Simulation summary

| formula | symmetry | case | method | calculated band-gap energy [eV] |
|---|---|---|---|---|
| Ni8 Sb1 | I4/mmm, No. 139 | - | GAM | 0.00 |
| Hf3Mn2Ir | P4/mmm | (101) surface, 12.0 Å film | PBEsol | 0.00 |